Computed values

With r²SCAN, we obtain for an O atom (bonded to 3 Ga; 3.71 Å from the defect) at an O vacancy holding one H (charge -1; as H on metal; the missing O was bonded to 1 In, 1 Ga and 2 Zn; nearest metals Ga at 1.7 Å, Zn at 1.9 Å, In at 2.4 Å, Zn at 2.5 Å and Ga at 3.5 Å) in amorphous InGaZnO4 (cooled at 3 K/ps) (remark: such values missed their lab check; a learned potential made the glass; it may ionize in a larger cell; metals trap two of the electrons, and in HSE06 such forms are almost never as stable as charge +1) a quadrupole coupling C_Q of ¹⁷O of 4.16 MHz and a field-gradient asymmetry η of 0.47. With r2SCAN+rVV10, we obtain for the reaction GeH4 → GeH3* + H* (with the H going to the surface's O, opening one of the surface's Si-O bonds) on dried amorphous SiO2, with strained, exposed Si and 1.4 free OH per nm² (1.45 nm² cell) (remark: one patch of a glass that a learned potential made; the slab has a lower form) a H-O distance at the transition state (a bond that the reaction forms) of 1.32 Å, a Ge-Si distance at the transition state (a bond that the reaction forms) of 2.64 Å, a Ge-H distance at the transition state (a bond that the reaction breaks) of 1.81 Å, a O-Si distance at the transition state (a bond that the reaction breaks) of 1.94 Å and a lower bound on the transition state's imaginary frequency of 1084 cm-1.